DFT (LDA) run on HfRh2P2 (P-3m1) finished: N(E) within ~0.4 eV of EF = 0.512 states/eV per atom
DFT-HSE06 run on CeZrS4 (P4/nmm), 2 + 2 superlattice finished: theoretical bandgap = 0.74 eV
DFT-PBEsol run on In2Al2N3P (R3m) finished: N(E) within ~0.4 eV of EF = 0.190 states/eV per atom
rVV10 run on 1T-CrTe2 (P-3m1) (remark: doubtful) finished: spin-orbit-induced magnetic anisotropy energy (positive for an easy axis) = -0.357 meV per atom